DFT results

formula, space group, system, method, largest lasting magnetic moment of any d shell in the paramagnetic regime [Bohr magnetons], max. d-shell μ_inst [Bohr magnetons], quasiparticle mass enhancement
Nb₃Co₄Zn, R3̄m, using the Cr₃Co₄Zn cell parameters, PBEsol+DMFT, 0.306, 1.731, 1.375
HfTaNbAu, F4̄3m, -, PBEsol+DMFT, 0.078, 1.687, 1.027
Mg₆Ti₂NbPb₃, C2/m, -, PBEsol+DMFT, 0.843, 1.932, 1.621
Ta₂Nb₃W, R3̄m, -, PBEsol+DMFT, 0.000, 1.718, 1.039